Compound, Space group, Theory, Magnetic moment per atom [μB/atom]
Mn3Co6Ge2P, P-3m1, r²SCAN, 1.33
MnCoRhSi, F-43m, r²SCAN, 1.25
ZnInHfN3, Pm, r²SCAN, 0.00
Al3CO2, "P1, #1", r2SCAN+rVV10, 0.00
Fe3Cr3BP2, "P-62m, #189", r²SCAN, 0.00
W2Y2O7, "Imma, #74", r2SCAN+U, 0.18
Mn4C, Pm-3m, r²SCAN, 1.10
TiAgO2, "Pmn2_1, #31", r2SCAN+U, 0.00